Computed values

When RhHf7O16 in P1 is calculated with DFT-r2SCAN, the crystal density is 9.97 g/cc, the energy relative to competing phases is 82 meV atom⁻¹ and the E_coh per atom is 7.34 eV atom⁻¹.